compound; space group; case; method; result; lab value
Mg2MnCl6; No. 12; spins alternating (001) planes; rev-vdW-DF2; "maximum site-projected spin moment 4.423 μB; ΔE vs. FM start -0.47 meV per Mn atom"; -
NaNiTl2F6; No. 139; -; GGA-PBEsol; maximum site-projected spin moment 0.782 μB; -
NaCrS2; No. 164; on the lattice of NaCrSe2; r²SCAN; "maximum site-projected spin moment 3.063 μB; M_orb for the most magnetic atomic species -0.018 μB"; unstrained NaCrS2 (R-3m): ordered moment 2.48 μB (for Cr, powder neutron diffraction)
VTe2; No. 186; -; HSE; maximum site-projected spin moment 1.797 μB; -
BaCuF6; No. 166; -; HSE; maximum site-projected spin moment 0.588 μB; -
LuVPO; No. 51; +2% biaxial strain in the (100) plane, other dimensions held; HSEsol; "maximum site-projected spin moment 2.137 μB; elastic strain energy 11.66 meV per atom; mean in-plane normal stress in the tension-positive convention 5.312 GPa"; -
Sn2NiF6; No. 147; spins ferromagnetic; LDA+U; maximum site-projected spin moment 1.791 μB; -
UAs; No. 194; -; HSE; "maximum site-projected spin moment 2.606 μB; relative energy vs. the Pm-3m polymorph 18.09 meV per atom"; UAs (phase not stated): ordered moment 2.2 μB (for U, 4.2 K, +--+ antiferromagnetic structure, neutron diffraction)